barium manganese bismuth oxide Ba<sub>2</sub>Mn<sub>3</sub>Bi<sub>2</sub>O<sub>2</sub> (I4/mmm, #139)
functional: r²SCAN
ratio of bulk modulus to shear modulus: 1.58
longitudinal sound velocity: 3.67 km/s
shear-wave speed c<sub>s</sub>: 2.15 km/s
v<sub>m</sub>: 2.38 km/s
Debye characteristic temperature: 250 K
κ<sub>min</sub>: 0.55 W m-1 K-1